Within PET-OMat-S (machine-learned potential), Ir4Rh4Ni (space group I4/mmm) is found to have a G_VRH of 157.7 GPa, an isotropic Young's modulus in the Voigt–Reuss–Hill (VRH) scheme of 397.6 GPa, a C11 of 510.6 GPa, a C12 of 133.1 GPa, a C13 of 192.7 GPa and a C33 of 433.0 GPa. ZnBi2F8 (space group C2/m) was studied in PET-MAD-S 1.6 (machine-learned potential), where its G_VRH equals 28.09 GPa, its isotropic Young's modulus in the Voigt–Reuss–Hill (VRH) scheme equals 74.69 GPa, its polycrystalline Poisson's ratio ν (Hill average) equals 0.330, its isotropic aggregate VP equals 4.071 km/s, its transverse wave speed cT in a polycrystalline solid equals 2.052 km/s and its Debye temperature (elastic) equals 281.7 K. AgCu9 (space group Pmmm) was studied in MACE-MPA-0 (machine-learned potential), where its G_VRH equals 41.90 GPa, its isotropic Young's modulus in the Voigt–Reuss–Hill (VRH) scheme equals 112.9 GPa, its polycrystalline Poisson's ratio ν (Hill average) equals 0.348, its isotropic aggregate VP equals 4.490 km/s, its transverse wave speed cT in a polycrystalline solid equals 2.170 km/s and its Debye temperature (elastic) equals 311.3 K. Hf3Mn2Fe (space group P4/mmm) was studied in SevenNet-l3i5 (machine-learned potential), where its G_VRH equals 14.25 GPa, its isotropic Young's modulus in the Voigt–Reuss–Hill (VRH) scheme equals 41.45 GPa, its C11 equals 219.1 GPa, its C12 equals 115.3 GPa, its C13 equals 120.3 GPa and its C33 equals 223.0 GPa. Ta2Te5Se3 (space group Pm) was studied in MACE-MPA-0 (machine-learned potential), where its G_VRH equals 24.12 GPa, its isotropic Young's modulus in the Voigt–Reuss–Hill (VRH) scheme equals 58.62 GPa, its frequency of the highest optical mode at Γ in the computed cell equals 183.1 cm^-1, its energy of mixing ΔE_mix (reference states: TaTe4 and TaSe4, both in space group P4/mcc) equals 16.82 meV per atom, its polycrystalline Poisson's ratio ν (Hill average) equals 0.215 and its isotropic aggregate VP equals 2.970 km/s. LaPtGe2 (space group Cmcm) was studied in PET-MAD-S 1.6 (machine-learned potential), where its G_VRH equals 36.77 GPa, its isotropic Young's modulus in the Voigt–Reuss–Hill (VRH) scheme equals 96.63 GPa, its polycrystalline Poisson's ratio ν (Hill average) equals 0.314, its isotropic aggregate VP equals 3.799 km/s, its transverse wave speed cT in a polycrystalline solid equals 1.978 km/s and its Debye temperature (elastic) equals 238.2 K. SrCaW2O8 (space group P2) was studied in PET-OMat-S+D3(BJ) (machine-learned potential), where its G_VRH equals 39.30 GPa, its isotropic Young's modulus in the Voigt–Reuss–Hill (VRH) scheme equals 102.2 GPa, its frequency of the highest optical mode at Γ in the computed cell equals 856.9 cm^-1, its energy of mixing ΔE_mix (reference states: SrWO4 and CaWO4, both in space group P2/c) equals 8.031 meV per atom, its polycrystalline Poisson's ratio ν (Hill average) equals 0.300 and its isotropic aggregate VP equals 4.696 km/s. Zr5Te3S (space group Cm) was studied in PET-OMat-S (machine-learned potential), where its G_VRH equals 40.47 GPa, its isotropic Young's modulus in the Voigt–Reuss–Hill (VRH) scheme equals 101.4 GPa, its frequency of the highest optical mode at Γ in the computed cell equals 277.9 cm^-1, its energy of mixing ΔE_mix (reference states: Zr5Te4 and Zr5S4, both in space group I4/m) equals 12.39 meV per atom, its polycrystalline Poisson's ratio ν (Hill average) equals 0.253 and its isotropic aggregate VP equals 4.284 km/s.